Crystal & Symmetry & Case & Functional & Remark & Result \\
\hline
Ca$_{3}$Mg$_{2}$Ga$_{4}$ & C2/m & neutral $\mathrm{V_{Ga}}$ (3-fold site), 27 atoms per supercell & HISS & - & DOS within ~0.4 eV of E$_{F}$ 0.362 states/eV per atom \\
La$_{6}$As$_{2}$P$_{3}$S & C2/m & neutral $\mathrm{As_{P}}$ (site 2 of 2), 36 atoms per supercell & rMS-RPBEl & - & DOS within ~0.4 eV of E$_{F}$ 0.222 states/eV per atom \\
NiAg$_{2}$Cu$_{5}$ & Pmmm & - & LDA (VWN) & - & DOS within ~0.4 eV of E$_{F}$ 0.442 states/eV per atom \\
V$_{3}$Cr$_{3}$Mn$_{2}$ & Pmmm & $\mathrm{Co_{Cr}}$ (next to 2 Cr and 6 V), 1 of 12 replaced & DFT-PBEsol & - & DOS within ~0.4 eV of E$_{F}$ 0.702 states/eV per atom; spin polarization near the Fermi level 2.93 %; total magnetization of the cell 0.305 Bohr magnetons; largest atomic spin magnetic moment 0.342 Bohr magnetons \\
TaW3Se6Te2 & P3m1 & As substituting for Se (site 6 of 6), 1 in 18 & MS0 & - & DOS within ~0.4 eV of E$_{F}$ 0.350 states/eV per atom \\
Fe$_{13}$Ge$_{3}$ & Pm$\bar{3}$m & $\mathrm{Li_{Ge}}$, 1 of 6 replaced & DFT-PBEsol & - & DOS within ~0.4 eV of E$_{F}$ 0.986 states/eV per atom; spin polarization near the Fermi level -7.08 %; total magnetization of the cell 51.85 Bohr magnetons; largest atomic spin magnetic moment 2.440 Bohr magnetons \\
LaZrGe & I4/mmm & - & DFT-PBEsol & - & DOS within ~0.4 eV of E$_{F}$ 1.196 states/eV per atom \\
orthorhombic MnAl$_{6}$ & - & - & HSE12s & - & DOS within ~0.4 eV of E$_{F}$ 0.225 states/eV per atom \\
NbWAlC & P$\bar{3}$m1 & - & r2SCAN+SOC & - & DOS within ~0.4 eV of E$_{F}$ 0.405 states/eV per atom \\
MgScZnIn & F-43m & - & r2SCAN+SOC & - & DOS within ~0.4 eV of E$_{F}$ 0.376 states/eV per atom \\
pyrite-type PdSe$_{2}$ & - & - & DFT (LDA) & - & DOS within ~0.4 eV of E$_{F}$ 0.557 states/eV per atom \\
Ti2Pd3 & C2/m & Al substituting for Pd (next to 7 Pd and 5 Ti), 1 in 18 & rMS-RPBEl & - & DOS within ~0.4 eV of E$_{F}$ 0.789 states/eV per atom \\
Ir$_{2}$AuZn$_{4}$ & Cmmm & neutral $\mathrm{V_{Zn}}$ (11-fold site), 28 atoms per supercell & DFT-r2SCAN & - & DOS within ~0.4 eV of E$_{F}$ 0.362 states/eV per atom \\
TaNbW$_{2}$Co$_{12}$ & P3m1 & - & r2SCAN+rVV10 & - & DOS within ~0.4 eV of E$_{F}$ 0.813 states/eV per atom \\
Pt2Au2Mg3Ag & R-3m & - & WC & doubtful & DOS within ~0.4 eV of E$_{F}$ 0.402 states/eV per atom \\
TiSiGe & P2/c & - & DFT-r2SCAN & - & DOS within ~0.4 eV of E$_{F}$ 0.349 states/eV per atom \\
HfPt$_{6}$Cu & P4/mmm & - & BEEF-vdW & - & DOS within ~0.4 eV of E$_{F}$ 0.787 states/eV per atom \\
Ag & Fm-3m & Rh substituting for Ag, 1 in 27 & r2SCAN+SOC & doubtful & DOS within ~0.4 eV of E$_{F}$ 0.255 states/eV per atom \\
YPd$_{2}$Sn & P6$_{3}$/mmc & neutral $\mathrm{Sn_{Pd}}$, 32 atoms per supercell & r2SCAN+SOC & - & DOS within ~0.4 eV of E$_{F}$ 0.458 states/eV per atom \\
MgY$_{2}$Ag & Fm$\bar{3}$m & $\mathrm{Cu_{Ag}}$, 1 of 8 replaced & rVV10 & - & DOS within ~0.4 eV of E$_{F}$ 1.084 states/eV per atom \\
Sc$_{6}$C$_{2}$PSe$_{3}$ & P$\bar{1}$ & neutral $\mathrm{Sc_{i}}$, 36 atoms per supercell & DFT-HSE06 & - & DOS within ~0.4 eV of E$_{F}$ 0.292 states/eV per atom \\
MgSc$_{2}$Zn & P4/mmm & - & DFT-HSE06 & - & DOS within ~0.4 eV of E$_{F}$ 0.640 states/eV per atom \\
SrPd$_{2}$In & P6$_{3}$/mmc & neutral $\mathrm{Ar_{i}}$, 32 atoms per supercell & BEEF-vdW & - & DOS within ~0.4 eV of E$_{F}$ 0.451 states/eV per atom \\
TaRuCoZn & F$\bar{4}$3m & neutral $\mathrm{V_{Ru}}$, 32 atoms per supercell & DFT-PBEsol & - & DOS within ~0.4 eV of E$_{F}$ 0.373 states/eV per atom \\